Simulation summary

We ran HSE on a (010)-oriented Al2InSb3 surface (Cc) (outermost layer InAlSb2, subsurface Al2Sb2, from the bulk band edges) and found that its electron affinity (EA) is 3.46 eV.
We ran r²SCAN with HSE06 band edges on a missing Ba atom (V_Ba) in beta-TiBa2O4 (site 4e at 0.31 0.16 0.07) (remark: further charges may be stable) and found that its PL FWHM (300 K, electron capture, initial charge -1) is 0.70 eV.
We ran r²SCAN with HSE06 band edges on a missing O atom (V_O) in CaSe2O5 (Pbca) (site 8c at 0.24 0.13 0.77) (remark: further charges may be stable) and found that its unpaired-electron count n_unp at a net charge of +2 is 0.00, its unpaired-electron count n_unp at a net charge of +1 is 1 and its unpaired-electron count n_unp at a net charge of 0 is 0.00.
We ran r²SCAN on a (10-10)-oriented InPdTb surface (P-62m) (outermost layer a half layer of InPdTb, subsurface In) and found that its surface energy per unit area is 1.31 J/m^2.
We ran r²SCAN on a (001)-oriented Ag2Sr surface (Imma) (outermost layer 2 Ag, subsurface Sr) and found that its vacuum work function is 3.70 eV.
When a (10-1)-oriented Au3F8 surface (P2_1/c) (outermost layer F, subsurface AuF2) is calculated with r²SCAN+rVV10, the m_loc of the uppermost Au sites is 0.00 μ_B.
When a Si atom occupying a Zr lattice site (Si_Zr) in ZrO2 (Pca2_1) (in the growth that favours it most) is calculated with r²SCAN with HSE06 band edges (remark: further charges may be stable), the formation energy for E_F in the middle of the band gap is 2.84 eV.
When a missing Ga atom (V_Ga) in 2H-GaP is calculated with r²SCAN with HSE06 band edges (remark: further charges may be stable), the ZPL position for electron capture by a center of charge +1 is 1.17 eV, the relaxation energy E_rel (electron capture, initial charge +1) is 0.39 eV, the mean phonon energy E_ph for capture of an electron by the +1 charge state is 16 meV, the Huang–Rhys factor (lower bound) for electron capture in the +1 charge state is 23.6, the classical barrier for electron capture by multiphonon emission at a center of charge +1 is 0.39 eV and the emission maximum assuming radiative electron capture by a center of charge +1 is 0.78 eV.